Calculated properties

α-cristobalite SiO$_2$(101) with 4.9 Q3 silanols (single Si-OH) per nm², reaction O-H* + Ru(EtCp)(dmpd) → O-Ru(dmpd)* + EtCpH (first ligand exchange; dmpd = 2,4-dimethylpentadienyl), in-plane supercell area 1.63 nm² by r2SCAN+rVV10 => transition-state interatomic distance of the H–C bond made in the reaction 1.13 Å, transition-state interatomic distance of the Ru–O bond made in the reaction 3.08 Å, d(O–H) at the TS (bond cleaved) 2.00 Å, length of the shortest of 5 scissile Ru–C bonds in the TS geometry 2.20 Å, TS bond length r(Ru–C), longest of 5 bonds broken in the reaction 2.38 Å, lower bound on the imaginary frequency of the transition state 197 1/cm
Si(100)-(2×1), with one NH2 and one H on each dimer, and every NH2 on the same side of the row, reaction N-H* + InMe3 → N-InMe2* + CH4 (first ligand exchange), 1.18 nm² cell by r2SCAN+rVV10 => transition-state interatomic distance of the H–C bond made in the reaction 1.51 Å, transition-state interatomic distance of the In–N bond made in the reaction 2.31 Å, d(N–H) at the TS (bond cleaved) 1.22 Å, d(In–C) at the TS (bond cleaved) 2.55 Å, lower bound on the imaginary frequency of the transition state 1131 1/cm
OH/NH-covered β-Si$_3$N$_4$(0001), with 6.0 OH nm⁻² and 6.0 NH nm⁻², reaction O-H* + HfCpCl3 → O-HfCl3* + CpH (HfCpCl3 = trichloro(cyclopentadienyl)hafnium), in-plane cell area 1.50 nm² by r2SCAN+rVV10 (remark: the slab has a lower form) => d$_{TS}$(H–C) of the bond formed in the reaction 1.31 Å, d$_{TS}$(Hf–O) of the bond formed in the reaction 2.12 Å, d$_{TS}$(O–H) of the bond cleaved in the reaction 1.40 Å, lower bound on the imaginary frequency of the transition state 939 1/cm
amorphous Al2O3 with 7.2 OH per nm², reaction O-H* + Hf(MeCp)2Me2 → O-Hf(MeCp)2Me* + CH4 (Hf(MeCp)2Me2 = dimethylbis(methylcyclopentadienyl)hafnium), 2.22 nm² cell by r2SCAN+rVV10 (remark: one patch of a glass that a learned potential made; the slab has a lower form) => d$_{TS}$(H–C) of the bond formed in the reaction 1.49 Å, d$_{TS}$(Hf–O) of the bond formed in the reaction 2.15 Å, d$_{TS}$(O–H) of the bond cleaved in the reaction 1.14 Å, d$_{TS}$(Hf–C) of the bond cleaved in the reaction 2.62 Å, lower bound on the imaginary frequency of the transition state 857 1/cm, zero-point energy of the transition state less that of the separated reactants 0.00 eV